Within r2SCAN+rVV10, Rb₆H₂ICl₃ (C2/m) is found to have a density-of-states mass of conduction electrons of 0.91 mₑ, a conduction-band effective DOS at room temperature of 2.2e+19 cm^-3, a spacing of the two lowest CBs of 0.42 eV, a hole mass of 13 mₑ, a m*_DOS,h of 17 mₑ and a valence band effective density of states N_v at room temperature of 1.7e+21 cm^-3. AgTiO₃ (P-1) was studied in r2SCAN, where its density-of-states mass of conduction electrons equals 7.1 mₑ, its conduction-band effective DOS at room temperature equals 4.7e+20 cm^-3, its splitting between the lowest CB and the next like-spin CB equals 0.00 eV, its hole mass equals 6.7 mₑ, its m*_DOS,h equals 8.5 mₑ and its valence band effective density of states N_v at room temperature equals 6.2e+20 cm^-3.